Simulation summary

According to transition-state theory on rev-vdW-DF2//r2SCAN+rVV10, the reaction [C5H9O2]* + HfCl4 → Cl* + [C5H9O2]HfCl3 at a full inhibitor layer of pivalic acid (bound by tBuCOOH + OH* → C5H9O2* + H2O; 2.8 per nm²) on OH-terminated amorphous SiO₂ (4.1 OH nm⁻²) (1.45 nm² surface unit cell, gas-phase pressure of 10 Pa) (remark: not checked against measurements; a higher saddle may lie on the way; one patch of a glass that a learned potential made; the slab has a lower form; with estimated vibrations) has a log10 of the net rate per site in s⁻¹ at 150 °C, for this reaction in the absence of competing ones of -4.0, a log10 of the net rate per site in s⁻¹ at 250 °C, for this reaction in the absence of competing ones of -3.4 and a log10 of the net rate per site in s⁻¹ at 350 °C, for this reaction in the absence of competing ones of -3.0. At the transition-state theory on HSE06-D3(BJ)//r2SCAN+rVV10 level, the reaction BuSH → SBu* + H* (by S-H scission, opening one of the surface's Si-N bonds; BuSH = butanethiol) on a-Si₃N₄ slab terminated by NH₂ (4.3 nm⁻²) and NH (4.3 nm⁻²) (1.16 nm² surface unit cell, gas-phase pressure of 10 Pa) (remark: r2SCAN+rVV10 missed its lab check on sticking probabilities; its edge-sharing tetrahedra may be unusually reactive; one patch of a glass that a learned potential made; the product can fall back, so it assumes a further step that takes 1 s; the slab has a lower form; with estimated vibrations) shows a log10 of the net rate per site in s⁻¹ at 150 °C, for this reaction in the absence of competing ones of -5.9, a log10 of the net rate per site in s⁻¹ at 250 °C, for this reaction in the absence of competing ones of -7.5, a log10 of the net rate per site in s⁻¹ at 350 °C, for this reaction in the absence of competing ones of -8.6 and a log10 of the net rate per site in s⁻¹ at 450 °C, for this reaction in the absence of competing ones of -9.3.